crystal; symmetry; system; functional; remark; result
Cu2Nb8O21(010) slab; C2/m; -; r2SCAN; may be polar; surface energy per unit area 0.81 J m⁻²
FeSc8V7O32; P1; -; r2SCAN; -; calculated E_gap 1.33 eV
CaBiO3; P21/c; -; HSE06; -; volume per atom 14.3 Å^3/atom
AgCdBr3(101) slab; P2_1; -; r2SCAN+D4; -; surface energy per unit area 0.12 J m⁻²
Rb2SrBr4; Pbam; -; r2SCAN; -; electronic part of the relative permittivity at the r²SCAN level 2.56
As2O3; P21; (100) surface; r2SCAN+rVV10; perhaps lowered by a distortion; surface energy per unit area 0.60 J m⁻²
In7Te10; R32; point defect O_i; r2SCAN+rVV10, against HSE06's band edges; -; "acceptor transition level relative to the valence band maximum 1.25 eV; ionization energy of the deepest defect level, measured from the nearer band edge 0.47 eV"
Ba4LaO5; I4; -; r2SCAN; -; "shear modulus of elasticity 39 GPa; Young's modulus 99 GPa"
TiTaOs2; Fm-3m; -; r2SCAN; -; calculated E_gap 0.00 eV
CaCrP2O7; P-1; -; r2SCAN+U; -; total magnetic moment per atom 0.00 μB per atom
ordered Cd0.75Zn0.25Te; P-43m; -; HSE06+D3; -; volume per atom 31.9 Å^3/atom
Lu2Se(20-21) slab; P6_3/mmc; -; r2SCAN; -; surface energy per unit area 0.97 J m⁻²